Calculated properties

DFT (r2SCAN) gives GaN (P63mc) with B on 2.78% of the Ga sites (1.2×10²¹ cm⁻³) (periodic array of neutral dopants, at the undoped r2SCAN lattice, no spin-orbit coupling) (remark: the same calculation in HSE06 missed its lab check) a calculated change in the band gap on doping (between the host-like band edges) of -0.053 eV.
TASK on r2SCAN geometries gives C-substituted GaAlAs₂ (P-4m2, 6.25% of Al atoms replaced, dopant density 6.8×10²⁰ cm⁻³) (ordered alloy, periodic array of neutral dopants, at the undoped r2SCAN lattice, no spin-orbit coupling) (remark: not checked against measurements) a calculated change in the band gap on doping (between the host-like band edges) of -0.082 eV.
TASK on r2SCAN geometries predicts that MgZnO2 (Pmc21) with Sb on 3.12% of the Zn sites (6.6×10²⁰ cm⁻³) (ordered alloy, periodic array of neutral dopants, at the undoped r2SCAN lattice, site symmetry m, no spin-orbit coupling) (remark: the same calculation in HSE06 missed its lab check; another form is close in energy, and other methods may prefer it) has a calculated change in the band gap on doping (between the host-like band edges) of 0.149 eV.
HSE06 on r2SCAN geometries gives β-Ga2O3 (C2/m) with Ta on 4.17% of the Ga sites (1.6×10²¹ cm⁻³) (periodic array of neutral dopants, site beside 6 O, at the undoped r2SCAN lattice, site symmetry m, no spin-orbit coupling) (remark: this method missed its lab check) a calculated change in the band gap on doping (between the host-like band edges) of -0.024 eV.
DFT (r2SCAN) gives Sb-doped diamond (Fd-3m) with [Sb] = 2.8×10²¹ cm⁻³ (1.56 at.% on C sites) (periodic array of neutral dopants, at the undoped r2SCAN lattice, no spin-orbit coupling) (remark: the same calculation in HSE06 missed its lab check) a calculated change in the band gap on doping (between the host-like band edges) of -0.333 eV.
LAK on r2SCAN geometries predicts that InP (F-43m) at a substitutional Hf doping level of 6.1×10²⁰ cm⁻³ (In-site dopant fraction x = 3.12%) (periodic array of neutral dopants, at the undoped r2SCAN+rVV10 lattice, no spin-orbit coupling) (remark: the same calculation in HSE06 missed its lab check; dopant states pin the Fermi level, so the carrier count is an estimate) has a calculated change in the band gap on doping (between the host-like band edges) of 0.137 eV.
TASK on r2SCAN geometries gives β-Ga₂O₃:P (C2/m, [P] = 6.3×10²⁰ cm⁻³, on 1.67% of Ga sites) (periodic array of neutral dopants, site beside 4 O, at the undoped r2SCAN lattice, site symmetry m, no spin-orbit coupling) (remark: the same calculation in HSE06 missed its lab check) a calculated change in the band gap on doping (between the host-like band edges) of -0.077 eV.
LAK on r2SCAN geometries predicts that CdTe (F-43m) at a substitutional Sb doping level of 4.5×10²⁰ cm⁻³ (Te-site dopant fraction x = 3.12%) (periodic array of neutral dopants, at the undoped r2SCAN+rVV10 lattice, no spin-orbit coupling) (remark: the same calculation in HSE06 missed its lab check) has a calculated change in the band gap on doping (between the host-like band edges) of -0.099 eV.
TASK on r2SCAN geometries predicts that rhombohedral (R3m) InGaZnO₄ in which 4% of the In is replaced by Ti ([Ti] = 4.9×10²⁰ cm⁻³) (crystal with Ga and Zn in separate layers, periodic array of neutral dopants, at the undoped r2SCAN lattice, no spin-orbit coupling) (remark: the same calculation in HSE06 missed its lab check; dopant states pin the Fermi level, so the carrier count is an estimate) has a calculated change in the band gap on doping (between the host-like band edges) of 0.003 eV.
HSE06 on r2SCAN geometries gives BAs (F-43m) with a substitutional silicon concentration of 1.1×10²¹ cm⁻³ (3.12% of the arsenic sublattice) (periodic array of neutral dopants, at the undoped r2SCAN lattice, no spin-orbit coupling) (remark: this method missed its lab check) a calculated change in the band gap on doping (between the host-like band edges) of -0.083 eV.
TASK on r2SCAN geometries predicts that InAs (F-43m) with Sc on 1.56% of the In sites (2.8×10²⁰ cm⁻³) (periodic array of neutral dopants, at the undoped r2SCAN+rVV10 lattice, no spin-orbit coupling) (remark: the same calculation in HSE06 missed its lab check) has a calculated change in the band gap on doping (between the host-like band edges) of 0.085 eV.
HSE06 on r2SCAN geometries gives 4H-SiC (P63mc) doped with 7.6×10²⁰ cm⁻³ Ti (1.56% of the Si sublattice) (periodic array of neutral dopants, site beside 4 C (quasi-cubic), at the undoped r2SCAN lattice, site symmetry 3m, no spin-orbit coupling) (remark: this method missed its lab check; another form is close in energy, and other methods may prefer it) a calculated change in the band gap on doping (between the host-like band edges) of -0.002 eV.
HSE06 on r2SCAN geometries predicts that crystalline silicon (Fd-3m) doped to 1.5×10²¹ cm⁻³ with substitutional beryllium (3.12 atomic percent) (periodic array of neutral dopants, at the undoped r2SCAN lattice, no spin-orbit coupling) (remark: this method missed its lab check) has a calculated change in the band gap on doping (between the host-like band edges) of -0.202 eV.
DFT (r2SCAN) gives Be-doped 4H-SiC (P6₃mc, 1.3×10²¹ cm⁻³, 2.78% of Si sites substituted) (periodic array of neutral dopants, site beside 4 C (hexagonal), at the undoped r2SCAN lattice, site symmetry 3m, no spin-orbit coupling) (remark: the same calculation in HSE06 missed its lab check; another form is close in energy, and other methods may prefer it) a calculated change in the band gap on doping (between the host-like band edges) of -0.161 eV.
TASK on r2SCAN geometries predicts that hexagonal GaN (P63mc) in which Bi substitutes for 1.39% of the N (dopant concentration 6.1×10²⁰ cm⁻³) (periodic array of neutral dopants, at the undoped r2SCAN lattice, no spin-orbit coupling) (remark: the same calculation in HSE06 missed its lab check; other states lie between the host-like edges) has a calculated change in the band gap on doping (between the host-like band edges) of 0.099 eV.
TASK on r2SCAN+rVV10 geometries predicts that 2H-MoTe2 (P63/mmc) with Si on 2.08% of the Te sites (5.4×10²⁰ cm⁻³) (bulk layered crystal, periodic array of neutral dopants, at the undoped r2SCAN+rVV10 lattice, no spin-orbit coupling) (remark: not checked against measurements) has a calculated change in the band gap on doping (between the host-like band edges) of 0.012 eV.
LAK on r2SCAN geometries gives InSb (F-43m) at a substitutional Cd doping level of 2.3×10²⁰ cm⁻³ (In-site dopant fraction x = 1.56%) (periodic array of neutral dopants, at the undoped r2SCAN+rVV10 lattice, no spin-orbit coupling) (remark: the same calculation in HSE06 missed its lab check) a calculated change in the band gap on doping (between the host-like band edges) of -0.010 eV.
LAK on r2SCAN geometries predicts that MgZnO₂ (Pmc2₁) containing 6.6×10²⁰ cm⁻³ In dopants on Zn sites (In occupancy of 3.12% of the Zn sites) (ordered alloy, periodic array of neutral dopants, at the undoped r2SCAN lattice, no spin-orbit coupling) (remark: the same calculation in HSE06 missed its lab check) has a calculated change in the band gap on doping (between the host-like band edges) of -0.119 eV.
LAK on r2SCAN+rVV10 geometries gives oxygen-doped 2H-MoTe₂ (P63/mmc) at a doping concentration of 1.6×10²¹ cm⁻³ (6.25% of Te sites) (bulk layered crystal, periodic array of neutral dopants, at the undoped r2SCAN+rVV10 lattice, no spin-orbit coupling) (remark: the same calculation in HSE06 missed its lab check; other states lie between the host-like edges) a calculated change in the band gap on doping (between the host-like band edges) of -0.207 eV.
HSE06 on r2SCAN geometries gives In2O3 (Ia-3) with S on 4.17% of the O sites (1.9×10²¹ cm⁻³) (periodic array of neutral dopants, at the undoped r2SCAN lattice, no spin-orbit coupling) (remark: this method missed its lab check; other states lie between the host-like edges) a calculated change in the band gap on doping (between the host-like band edges) of 0.156 eV.
LAK on r2SCAN geometries predicts that rhombohedral (R3m) InGaZnO₄ in which 6.25% of the In is replaced by Y ([Y] = 7.7×10²⁰ cm⁻³) (crystal with Ga and Zn in separate layers, periodic array of neutral dopants, at the undoped r2SCAN lattice, no spin-orbit coupling) (remark: the same calculation in HSE06 missed its lab check) has a calculated change in the band gap on doping (between the host-like band edges) of 0.079 eV.
DFT (r2SCAN) predicts that cubic SrTiO3 (Pm-3m) with W on 12.5% of the Ti sites (2.1×10²¹ cm⁻³) (periodic array of neutral dopants, at the undoped r2SCAN lattice, no spin-orbit coupling) (remark: the same calculation in HSE06 missed its lab check) has a calculated change in the band gap on doping (between the host-like band edges) of 0.053 eV.
LAK on r2SCAN geometries predicts that hydrogen-doped Zn₂SnO₄ (P₄₁₂₂) (H on 1.56% of O sites, 7.7 × 10²⁰ H atoms per cm³) (periodic array of neutral dopants, site beside 3 Zn and 1 Sn, at the undoped r2SCAN lattice, site symmetry 1, no spin-orbit coupling) (remark: the same calculation in HSE06 missed its lab check) has a calculated change in the band gap on doping (between the host-like band edges) of 0.124 eV.
TASK on r2SCAN geometries gives rutile GeO₂ (P42/mnm) with Sn at 4.17% of the Ge positions and a dopant density of 1.5 × 10²¹ /cm³ (periodic array of neutral dopants, at the undoped r2SCAN lattice, no spin-orbit coupling) (remark: the same calculation in HSE06 missed its lab check) a calculated change in the band gap on doping (between the host-like band edges) of 0.097 eV.
TASK on r2SCAN geometries predicts that In2O3 (Ia-3) with Hf on 1.56% of the In sites (4.8×10²⁰ cm⁻³) (periodic array of neutral dopants, site beside 6 O, at the undoped r2SCAN lattice, site symmetry 2, no spin-orbit coupling) (remark: the same calculation in HSE06 missed its lab check; another form is close in energy, and other methods may prefer it) has a calculated change in the band gap on doping (between the host-like band edges) of 0.021 eV.
HSE06 on r2SCAN geometries gives Re-substituted β-Ga₂O₃ (C2/m, Re on Ga sites, Re/(Re+Ga) = 4.17 at.%, 1.6×10²¹ cm⁻³) (periodic array of neutral dopants, site beside 6 O, at the undoped r2SCAN lattice, site symmetry m, no spin-orbit coupling) (remark: this method missed its lab check; other states lie between the host-like edges) a calculated change in the band gap on doping (between the host-like band edges) of 0.157 eV.
DFT (r2SCAN) gives rutile GeO₂ (P42/mnm) with H at 2.08% of the O positions and a dopant density of 1.5 × 10²¹ /cm³ (periodic array of neutral dopants, at the undoped r2SCAN lattice, no spin-orbit coupling) (remark: the same calculation in HSE06 missed its lab check) a calculated change in the band gap on doping (between the host-like band edges) of 0.288 eV.
TASK on r2SCAN geometries gives BP (F-43m) with a substitutional tellurium concentration of 2.7×10²¹ cm⁻³ (6.25% of the phosphorus sublattice) (periodic array of neutral dopants, at the undoped r2SCAN lattice, no spin-orbit coupling) (remark: the same calculation in HSE06 missed its lab check) a calculated change in the band gap on doping (between the host-like band edges) of -0.098 eV.
DFT (r2SCAN) predicts that rutile GeO2 (P42/mnm) with Sb on 2.08% of the Ge sites (7.5×10²⁰ cm⁻³) (periodic array of neutral dopants, at the undoped r2SCAN lattice, no spin-orbit coupling) (remark: the same calculation in HSE06 missed its lab check) has a calculated change in the band gap on doping (between the host-like band edges) of -0.033 eV.
DFT (r2SCAN) gives GaP (F-43m) with a substitutional cadmium concentration of 1.5×10²¹ cm⁻³ (6.25% of the gallium sublattice) (periodic array of neutral dopants, at the undoped r2SCAN lattice, no spin-orbit coupling) (remark: the same calculation in HSE06 missed its lab check) a calculated change in the band gap on doping (between the host-like band edges) of -0.064 eV.
LAK on r2SCAN geometries gives AlP (F-43m) at a substitutional Be doping level of 3.8×10²⁰ cm⁻³ (Al-site dopant fraction x = 1.56%) (periodic array of neutral dopants, at the undoped r2SCAN lattice, no spin-orbit coupling) (remark: the same calculation in HSE06 missed its lab check) a calculated change in the band gap on doping (between the host-like band edges) of -0.027 eV.
DFT (r2SCAN) gives GaAlAs2 (P-4m2) with Be on 3.12% of the Al sites (3.4×10²⁰ cm⁻³) (ordered alloy, periodic array of neutral dopants, at the undoped r2SCAN lattice, no spin-orbit coupling) (remark: the same calculation in HSE06 missed its lab check) a calculated change in the band gap on doping (between the host-like band edges) of -0.023 eV.